PBEsol on HSE06 geometries run on w-AlN, antisite Al on the N sublattice, charge +1, spin 3/2, about C3v symmetry, nucleus: Al with 4 Al at 2.37 to 2.39 Å, part of the defect and with the most spin (remark: the isotropic part lacks core polarization) finished: isotropic ²⁷Al hyperfine coupling a = 88.2 MHz, axial ²⁷Al hyperfine coupling b (A∥ = a + 2b) = -1.01 MHz
TASK on r2SCAN+rVV10 geometries run on a shorted capacitor of polar (Pca21) ZrO2 (001) between O-ended RuO2(100) electrodes, 8 cation planes thick, rutile RuO2 strained to fit the film, abrupt single-domain model, polarization counted from cubic fluorite, polarity named as it started (remark: the same calculation in HSE06 missed its lab check; the film's middle turned into the tetragonal phase; an electrode reconstructed; sensitive to spin) finished: electron barrier (interface that the polarization points away from) = 3.22 eV, electron barrier (interface that the polarization points toward) = 3.28 eV, hole barrier (interface that the polarization points away from) = 2.11 eV, hole barrier (interface that the polarization points toward) = 2.05 eV
RPBE-D3//r2SCAN+rVV10 run on AlHMe2 adsorbed on fluorinated monoclinic HfO2(-111), with 18.3 F per nm², coverage 0.76 per nm², reacted: split into AlCH3 (on F) and CH4 (unbound), 1 Al-H and 1 Al-C bonds opened and 1 C-H bond formed (remark: not checked against measurements; counts from the monomer, though the vapour can be largely dimers; the surface is metastable, as it has a lower form; other products may be lower) finished: reactive adsorption energy from the gas (negative if exothermic) = -1.69 eV
r2SCAN+rVV10 run on MoO₂Cl₂ on Si₀.₅Ge₀.₅(100) where every dimer has OH on its Si atom and H on its Ge atom, these alternating sides along the row, adsorbed without dissociation, 0.82/nm² (remark: one random arrangement of the alloy; at best metastable, as a reacted form is lower in r2SCAN+rVV10) finished: shortest bond from adsorbate Mo to surface O = 2.35 Å, shortest hydrogen bond (O-H···O, from the surface's H to the acceptor) = 2.01 Å, largest change in Mo-Cl bond length on adsorption = 0.054 Å, largest change in Mo-O bond length on adsorption = 0.019 Å
r2SCAN-D4//ωB97X-D3(BJ) run on gaseous GaMe2(SiCl3), name: dimethyl(trichlorosilyl)gallium (remark: not checked against measurements) finished: vertical ionization energy = 8.97 eV, adiabatic ionization energy = 8.22 eV, vertical electron affinity = 0.61 eV, adiabatic electron affinity = 1.19 eV, anion vertical detachment energy = 2.00 eV
HSE06 on r2SCAN geometries run on non-crystalline InGaZnO₄ formed by cooling at 270 kelvin per picosecond, O atom (bonded to 3 Ga; 2.90 Å from the defect) at an O vacancy (charge 0; the missing O was bonded to 1 Ga and 2 Zn; nearest metals Ga at 1.5 Å, Zn at 1.7 Å, Zn at 1.9 Å, Ga at 2.7 Å and Ga at 2.7 Å) (remark: such values missed their lab check; a learned potential made the glass; includes a lasting rearrangement of the glass) finished: quadrupole coupling C_Q of ¹⁷O = 6.80 MHz
r2SCAN+rVV10 run on amorphous Si3N4 with 4.3 NH2 and 4.3 NH per nm², reaction N-H* + Hf(NMe2)4 → N-Hf(NMe2)3* + HNMe2 (Hf(NMe2)4 = tetrakis(dimethylamido)hafnium) at a full inhibitor layer of butyltrihydroxysilane (bound by Si(nBu)(OH)3 + NH2* → SiC4H11O3* + NH3; 3.4 per nm²), less one molecule per cell,, 1.16 nm² cell (remark: not checked against measurements; an unconfirmed saddle; its edge-sharing tetrahedra may be unusually reactive; one patch of a glass that a learned potential made; the reference layer relaxed to a lower form; the slab has a lower form) finished: transition-state energy (relative to the separated reactants) = 0.13 eV, activation barrier (from the adsorbed state) = 1.40 eV, shift of the transition-state energy by the inhibitor (inhibited less uninhibited surface, each at its best site) = 1.04 eV
DFT-r2SCAN run on tetragonal TiAl₃ (I4/mmm), C at a vacancy trap on the Ti sublattice, C adjacent to 4 Al and 1 Ti (remark: not checked against measurements; a site further from the vacancy may bind it more) finished: binding energy of interstitial C to the vacancy (positive if they attract, without zero-point energy) = -0.37 eV, binding energy of interstitial C to the vacancy (positive if they attract, with zero-point energy) = -0.36 eV
r2SCAN+rVV10 run on a free-standing (111) film of 5 cation layers cut from polar orthorhombic (Pca21) Hf0.5Zr0.5O2, polar axis c, Hf and Zr in alternate planes, 1×2 cell, with 1 × (OH⁻ added on the positive face and H⁺ added on the negative face) per 91 Å² cell (remark: not checked against measurements; sensitive to the arrangement of H; the k-mesh can miss a band edge) finished: electron affinity (from the bulk band edge, polarization's positive face) = 2.08 eV, electron affinity (from the bulk band edge, polarization's negative face) = 2.79 eV
ωB97M-V//r2SCAN+rVV10 run on MgF₂ bulk phase (P42/mnm), etch reaction MgF2(s) + CH4(g) → MgF(CH3)(g) + HF(g) (remark: only r2SCAN+rVV10 has a lab check's verdict) finished: overall reaction energy per atom removed = 6.14 eV
ωB97X-D3(BJ) run on gaseous BuPO3H2⁺, doublet, rearranged, cation of: butylphosphonic acid finished: zero-point energy = 4.222 eV
CCSD(T) with measured sublimation enthalpies run on reaction Rh(Me-amd)(CO)2(g) + 4 H2O(g) → Rh(s) + 2 CO2(g) + 2 HCN(g) + 2 CO(g) + 15/2 H2(g), Me-amd: N,N'-dimethylacetamidinate finished: reaction enthalpy at 298 K = 4.72 eV
HSE06 at r2SCAN's lattice run on cubic Cu₂O (Pn-3m), H at an interstitial site next to H at an interstitial site, charge 0, C1 symmetry, local vibrational mode: the highest of 6 found about its light atoms, mainly a stretch of O-H (remark: the structure may be metastable in r2SCAN; the defect has a further local mode, which wasn't calculated) finished: harmonic wavenumber = 3579 cm-1
detailed balance with unit sticking on rev-vdW-DF2 run on Ir(CH₂CHCH₂)(CO)₃ adsorbed at the (011) face of IrSi with Si termination (axis convention b < a < c) (remark: this method missed its lab check on binding energies) finished: log10 of the desorption rate constant in s⁻¹ (200 °C) = -10.0, log10 of the desorption rate constant in s⁻¹ (300 °C) = -4.7, log10 of the desorption rate constant in s⁻¹ (400 °C) = -1.0
r2SCAN+rVV10 run on perovskite CaTiO3 with 7 Hf for Ti in 8 formula units, one quasi-random cell, stress-free (remark: not checked against measurements) finished: energy relative to 0.125 perovskite CaTiO3 + 0.875 perovskite CaHfO3 = 35.2 meV per formula unit
DD-r2SCAN run on β-Ga₂O₃, Sr-on-Ga substitution, ground-state configuration in each charge state (remark: not checked against measurements) finished: relaxation volume (charge -1, Fermi level at the valence band top) = 17.7 Å³, relaxation volume (charge -1, Fermi level at the conduction band bottom) = 10.5 Å³, slope of the formation energy with tensile biaxial strain in the (001) plane (charge -1, Fermi level at the valence band top) = -357 meV/%, slope of the formation energy with tensile strain under uniaxial stress along [100] (charge -1, Fermi level at the valence band top) = -70 meV/%